monoclinic CsScSe₂ [C2/c, No. 15] by r2SCAN+D3(BJ)-ATM => hole mass (harmonic mean over directions) 1.463 m_e
Cs4KF5 [I4] by r2SCAN-L (remark: doubtful) => hole mass (harmonic mean over directions) 2.200 m_e